Simulation summary

When AlCr4S8 (space group No. 216) is calculated with r²SCAN, the formation energy per atom is -1.03 eV/atom.